Calculated properties

When Na3Ga(SO4)3 (R-3) is calculated with r2SCAN meta-GGA, the energy above hull (E$_{hull}$) is 0.0 meV atom⁻¹, the cohesive energy is 4.41 eV per atom and the calculated density is 3.07 g cm⁻³.